DFT results

compound	symmetry	system	functional	remark	computed bandgap energy [eV]
Sr6CN2Te	P4/mmm	under an applied pressure of 4 GPa	GGA-PBEsol	doubtful: the gap is so narrow that the bands may be crossed or inverted	0.1
Hg2Zn2S3Se	P3m1	-	HSE	-	0.9
TaMo3S4Se4	P3m1	-	GFN1-xTB (tight binding)	doubtful: it relaxed to a cell whose proportions differ from the given one's by over 8%	0.0
Ga2Al2PAs3	P-4m2	(001) plane strained biaxially by -1%	optB88-vdW	-	1.2